r²SCAN+D3(BJ) gives TiTeSe<sub>2</sub> (Pm) (+3.6% axial strain in the [100] direction) (remark: doubtful) a strain energy of 8.557 meV per atom.